Cr/Ru(101̄0) (single adatom) by PBEsol -> nearest Ru neighbor distance in the transition-state geometry of the most favorable hop 2.24 angstrom, vertical distance above the clean surface's outermost atom at the saddle of the minimum-barrier hop 1.45 angstrom, q_Bader(TS), lowest-barrier hop 0.59 e, Hirshfeld spin moment (absolute value) of the diffusing adatom at the top of the lowest hopping barrier 3.26 Bohr magnetons
individual Si atom on an uncovered RuAl(110) substrate by rev-vdW-DF2 -> d(ad–Ru), shortest, most stable site 2.28 angstrom, perpendicular height over the clean surface's highest atom, in the most favorable site 1.71 angstrom, Bader charge in the ground-state adsorption site 0.38 e, adatom spin moment magnitude (Hirshfeld) at the preferred adsorption site 0.00 Bohr magnetons
single W adatom on Al(111) with Ru in a quarter of its top layer by r2SCAN+rVV10 (remark: the adatom is metastable, as it's lower once it enters or rearranges the surface; the adatom is partly embedded, or the surface buckles under it; functionals disagree on its spin; the added element's arrangement is assumed) -> d(ad–Ru), shortest, most stable site 2.36 angstrom, perpendicular height over the clean surface's highest atom, in the most favorable site 0.95 angstrom, adatom spin moment magnitude (Hirshfeld) at the preferred adsorption site 1.25 Bohr magnetons